Calculated properties

Formula & Space group & System & Theory & Calculated energy band gap [eV] \\
\hline
(010)-oriented In$_{5}$NP$_{3}$As surface & Cm & 4.0 Å thick layer & hybrid DFT (HSE06) & 2.49 \\